crystal  symmetry  case  theory  E_f [eV]
Sn2Si5Ge7  P1  neutral Ge on the Si site (site 1 of 5), 28-atom cell, from the pure elements  r²SCAN+rVV10  0.0